Calculated properties

* non-crystalline InGaZnO4, O atom (bonded to 2 In and 1 Ga; 3.74 Å from the defect) at an O vacancy (charge 0; the missing O was bonded to 1 Ga and 3 Zn; nearest metals Ga at 1.5 Å, Zn at 1.5 Å, Zn at 2.6 Å, Zn at 2.7 Å and Ga at 3.6 Å): r2SCAN (remark: not checked against measurements; a learned potential made the glass; with the core hole its sign may differ) initial-state oxygen 1s core-electron binding energy minus its mean value in the film without defects -0.24 eV, initial-state contribution to the O 1s binding energy shift, referenced to the same atom with no defect present -0.09 eV
* amorphous In-Zn-O with In:Zn = 1:1, O atom (bonded to 4 Zn; 3.35 Å from the defect) at an O vacancy holding one H (charge +1; as H on metal; the missing O was bonded to 3 In and 1 Zn; nearest metals Zn at 1.9 Å, In at 2.2 Å, In at 2.6 Å, In at 2.7 Å and Zn at 2.7 Å): r2SCAN (remark: not checked against measurements; a learned potential made the glass; without the cell's charged background, about 0.2 eV higher per unit of positive charge; with the core hole its sign may differ) initial-state oxygen 1s core-electron binding energy minus its mean value in the film without defects -0.18 eV, initial-state contribution to the O 1s binding energy shift, referenced to the same atom with no defect present 0.10 eV
* amorphous InGaZnO_x (In/Ga/Zn molar ratio 10/1/1), O atom (bonded to 4 In; 2.90 Å from the defect) at an O vacancy holding one H (charge +1; as H on metal; the missing O was bonded to 4 In; nearest metals In at 2.2 Å, In at 2.2 Å, In at 2.3 Å, In at 2.3 Å and In at 3.4 Å): r2SCAN (remark: not checked against measurements; a learned potential made the glass; without the cell's charged background, about 0.2 eV higher per unit of positive charge; with the core hole its sign may differ) initial-state oxygen 1s core-electron binding energy minus its mean value in the film without defects 0.36 eV, initial-state contribution to the O 1s binding energy shift, referenced to the same atom with no defect present 0.18 eV
* amorphous In-Ga-O with In:Ga = 1:1, O atom (bonded to 2 In and 2 Ga; 3.01 Å from the defect) at an O vacancy holding one H (charge +1; as H on metal; the missing O was bonded to 4 In; nearest metals In at 2.2 Å, In at 2.3 Å, In at 2.4 Å, In at 2.5 Å and In at 3.7 Å): r2SCAN (remark: not checked against measurements; a learned potential made the glass; without the cell's charged background, about 0.2 eV higher per unit of positive charge; with the core hole its sign may differ) initial-state oxygen 1s core-electron binding energy minus its mean value in the film without defects -0.12 eV, initial-state contribution to the O 1s binding energy shift, referenced to the same atom with no defect present -0.04 eV
* amorphous InGaZnO_x (In/Ga/Zn molar ratio 5/1/6), O atom (bonded to 2 In and 2 Zn; to 1 In and 3 Zn without the defect; 2.29 Å from the defect) at an O vacancy holding one H (charge -1; as H on metal; the missing O was bonded to 1 In and 3 Zn; nearest metals Zn at 1.6 Å, Zn at 1.8 Å, In at 2.0 Å, Zn at 2.2 Å and Zn at 3.1 Å): r2SCAN (remark: not checked against measurements; a learned potential made the glass; it may ionize in a larger cell; metals trap two of the electrons, and in HSE06 such forms are almost never as stable as charge +1; without the cell's charged background, about 0.2 eV higher per unit of positive charge; with the core hole its sign may differ) initial-state oxygen 1s core-electron binding energy minus its mean value in the film without defects -0.55 eV, initial-state contribution to the O 1s binding energy shift, referenced to the same atom with no defect present -0.12 eV
* amorphous In-Ga-Zn oxide (In:Ga:Zn = 4:1:1), O atom (bonded to 4 In; 3.11 Å from the defect) at an O vacancy (charge +2; the missing O was bonded to 4 In; nearest metals In at 2.2 Å, In at 2.2 Å, In at 2.7 Å, In at 3.4 Å and In at 3.7 Å): r2SCAN (remark: not checked against measurements; a learned potential made the glass; includes a lasting rearrangement of the glass; without the cell's charged background, about 0.2 eV higher per unit of positive charge; with the core hole its sign may differ) initial-state oxygen 1s core-electron binding energy minus its mean value in the film without defects 0.47 eV, initial-state contribution to the O 1s binding energy shift, referenced to the same atom with no defect present -0.25 eV
* amorphous In-Ga-Zn oxide (In:Ga:Zn = 1:1:4), O atom (bonded to 2 In and 2 Zn; 3.00 Å from the defect) at an O vacancy holding two H (charge +2; as one H on metal and a hydroxyl; the missing O was bonded to 1 In and 3 Zn; nearest metals Zn at 1.9 Å, Zn at 2.0 Å, Zn at 2.4 Å, In at 2.6 Å and Ga at 3.1 Å): r2SCAN (remark: not checked against measurements; a learned potential made the glass; without the cell's charged background, about 0.2 eV higher per unit of positive charge; with the core hole its sign may differ) initial-state oxygen 1s core-electron binding energy minus its mean value in the film without defects 0.32 eV, initial-state contribution to the O 1s binding energy shift, referenced to the same atom with no defect present 0.09 eV
* amorphous In-Ga-O with In:Ga = 1:5, O atom (bonded to 1 In and 2 Ga; 2.67 Å from the defect) at an O vacancy holding one H (charge +1; as H on metal; the missing O was bonded to 3 Ga; nearest metals Ga at 1.8 Å, Ga at 1.8 Å, Ga at 2.2 Å, Ga at 3.5 Å and Ga at 3.9 Å): r2SCAN (remark: not checked against measurements; a learned potential made the glass; without the cell's charged background, about 0.2 eV higher per unit of positive charge; with the core hole its sign may differ) initial-state oxygen 1s core-electron binding energy minus its mean value in the film without defects 0.19 eV, initial-state contribution to the O 1s binding energy shift, referenced to the same atom with no defect present 0.24 eV
* amorphous InGaZnO_x (In/Ga/Zn molar ratio 2/1/1), O atom (bonded to 2 In and 2 Zn; 3.94 Å from the defect) at an O vacancy holding two H (charge +2; as one H on metal and a hydroxyl; the missing O was bonded to 3 In; nearest metals In at 1.9 Å, In at 2.1 Å, In at 2.3 Å, In at 3.1 Å and Ga at 3.3 Å): r2SCAN (remark: not checked against measurements; a learned potential made the glass; without the cell's charged background, about 0.2 eV higher per unit of positive charge; with the core hole its sign may differ) initial-state oxygen 1s core-electron binding energy minus its mean value in the film without defects 0.89 eV, initial-state contribution to the O 1s binding energy shift, referenced to the same atom with no defect present 0.04 eV
* amorphous InGaZnO_x (In/Ga/Zn molar ratio 4/2/3), O atom (bonded to 3 In and 1 Zn; 3.19 Å from the defect) at an O vacancy holding two H (charge +2; as one H on metal and a hydroxyl; the missing O was bonded to 3 In; nearest metals In at 2.1 Å, In at 2.5 Å, Zn at 2.8 Å, In at 2.9 Å and Zn at 3.4 Å): r2SCAN (remark: not checked against measurements; a learned potential made the glass; without the cell's charged background, about 0.2 eV higher per unit of positive charge; with the core hole its sign may differ) initial-state oxygen 1s core-electron binding energy minus its mean value in the film without defects 0.34 eV, initial-state contribution to the O 1s binding energy shift, referenced to the same atom with no defect present 0.04 eV
* amorphous InGaZnO_x (In/Ga/Zn molar ratio 3/1/2), O atom (bonded to 3 In and 1 Zn; to 2 In and 1 Zn without the defect; 3.56 Å from the defect) at interstitial H (charge -1; as a hydroxyl; nearest metals Zn at 2.3 Å, In at 2.4 Å, In at 2.7 Å, In at 2.8 Å and In at 3.0 Å): r2SCAN (remark: not checked against measurements; a learned potential made the glass; metals trap two of the electrons, and in HSE06 such forms are almost never as stable as charge +1; includes a lasting rearrangement of the glass; without the cell's charged background, about 0.2 eV higher per unit of positive charge; with the core hole its sign may differ) initial-state oxygen 1s core-electron binding energy minus its mean value in the film without defects -0.07 eV, initial-state contribution to the O 1s binding energy shift, referenced to the same atom with no defect present 0.20 eV
* amorphous In-Zn-O with In:Zn = 1:5, O atom (bonded to 1 In and 3 Zn; 2.93 Å from the defect) at an O vacancy (charge +2; the missing O was bonded to 4 Zn; nearest metals Zn at 1.7 Å, Zn at 2.1 Å, Zn at 2.9 Å, Zn at 2.9 Å and Zn at 3.0 Å): r2SCAN (remark: not checked against measurements; a learned potential made the glass; without the cell's charged background, about 0.2 eV higher per unit of positive charge; with the core hole its sign may differ) initial-state oxygen 1s core-electron binding energy minus its mean value in the film without defects -0.09 eV, initial-state contribution to the O 1s binding energy shift, referenced to the same atom with no defect present 0.10 eV
* amorphous InGaZnO_x (In/Ga/Zn molar ratio 2/2/1), O atom (of a hydroxyl; neighbours Zn at 1.98 Å (which has 4 O), In at 2.16 Å (5 O); H at 0.983 Å; 0.98 Å from the defect) at interstitial H (charge -1; as a hydroxyl; nearest metals In at 2.5 Å, Zn at 2.5 Å, In at 2.9 Å, Zn at 3.0 Å and In at 3.2 Å): r2SCAN (remark: not checked against measurements; a learned potential made the glass; metals trap two of the electrons, and in HSE06 such forms are almost never as stable as charge +1; includes a lasting rearrangement of the glass; without the cell's charged background, about 0.2 eV higher per unit of positive charge; with the core hole its sign may differ) initial-state oxygen 1s core-electron binding energy minus its mean value in the film without defects 0.16 eV, initial-state contribution to the O 1s binding energy shift, referenced to the same atom with no defect present -0.13 eV
* amorphous Ga-Zn-O with Ga:Zn = 2:1, O atom (bonded to 2 Ga and 1 Zn; 2.79 Å from the defect) at an O vacancy holding two H (charge 0; as two H on metals; the missing O was bonded to 3 Ga; nearest metals Ga at 1.6 Å, Ga at 2.2 Å, Ga at 3.1 Å, Zn at 3.2 Å and Ga at 3.3 Å): r2SCAN (remark: not checked against measurements; a learned potential made the glass; with the core hole its sign may differ) initial-state oxygen 1s core-electron binding energy minus its mean value in the film without defects 0.25 eV, initial-state contribution to the O 1s binding energy shift, referenced to the same atom with no defect present 0.08 eV
* amorphous In-Ga-Zn oxide (In:Ga:Zn = 3:1:1), O atom (bonded to 4 In; 2.88 Å from the defect) at an O vacancy holding one H (charge +1; as H on metal; the missing O was bonded to 3 In and 1 Ga; nearest metals Ga at 1.7 Å, In at 2.3 Å, In at 2.6 Å, In at 2.7 Å and In at 3.3 Å): r2SCAN (remark: not checked against measurements; a learned potential made the glass; without the cell's charged background, about 0.2 eV higher per unit of positive charge; with the core hole its sign may differ) initial-state oxygen 1s core-electron binding energy minus its mean value in the film without defects 0.48 eV, initial-state contribution to the O 1s binding energy shift, referenced to the same atom with no defect present 0.09 eV
* amorphous InGaZnO_x (In/Ga/Zn molar ratio 1/2/1), O atom (bonded to 2 Ga and 2 Zn; 3.03 Å from the defect) at an O vacancy (charge +2; the missing O was bonded to 1 In, 2 Ga and 1 Zn; nearest metals Ga at 2.4 Å, Zn at 2.5 Å, In at 2.5 Å, Ga at 2.8 Å and Ga at 3.6 Å): r2SCAN (remark: not checked against measurements; a learned potential made the glass; without the cell's charged background, about 0.2 eV higher per unit of positive charge; with the core hole its sign may differ) initial-state oxygen 1s core-electron binding energy minus its mean value in the film without defects 0.16 eV, initial-state contribution to the O 1s binding energy shift, referenced to the same atom with no defect present 0.15 eV
* amorphous Ga-Zn oxide (Ga:Zn = 1:2), O atom (bonded to 1 Ga and 2 Zn; 3.00 Å from the defect) at an O vacancy (charge 0; the missing O was bonded to 2 Ga and 1 Zn; nearest metals Ga at 1.5 Å, Ga at 1.6 Å, Zn at 2.0 Å, Zn at 2.7 Å and Zn at 3.6 Å): r2SCAN (remark: not checked against measurements; a learned potential made the glass; with the core hole its sign may differ) initial-state oxygen 1s core-electron binding energy minus its mean value in the film without defects 0.18 eV, initial-state contribution to the O 1s binding energy shift, referenced to the same atom with no defect present 0.25 eV